DFT results

Task: estimate the r²SCAN+rVV10//rev-vdW-DF2 result for the surface reaction CHC(O)O(ads) + O(ads) → CC(O)O(ads) + OH(ads) on Ir(100) (remark: the same calculation in rev-vdW-DF2 missed its lab check).
Answer: activation barrier from the separately adsorbed reactants 0.77 eV

Task: estimate the RPBE//rev-vdW-DF2 result for c-[C(CHC)CH(O)CHCHCH]* + O* → c-[C(CHC)CH(O)CHCCH]* + OH* on Rh(100).
Answer: activation barrier from the separately adsorbed reactants 1.45 eV

Task: estimate the optB88-vdW//rev-vdW-DF2 result for ScBr3* + H* → ScBr2* + HBr* on Al/Sc-terminated Al3Sc(111) with 10.3 H·nm⁻² preadsorbed (1.16 nm² of surface per periodic cell) (remark: the same calculation in rev-vdW-DF2 missed its lab check on clean surfaces' barriers; the layer rearranges into a higher form than its reference, and a lower one may exist; the path's real top is probably higher; only an estimate, as no saddle converged).
Answer: activation barrier from the separately adsorbed reactants 2.49 eV

Q: What does optB88-vdW//rev-vdW-DF2 give for the step CH3OH* + Cl* → CH3O* + HCl* on Mo(110) with a preadsorbed Cl coverage of 5.3 nm⁻² (1.12 nm² of surface per periodic cell) (remark: the same calculation in rev-vdW-DF2 missed its lab check on clean surfaces' barriers; the layer rearranges into a higher form than its reference, and a lower one may exist)?
A: The activation barrier from the separately adsorbed reactants is 0.91 eV.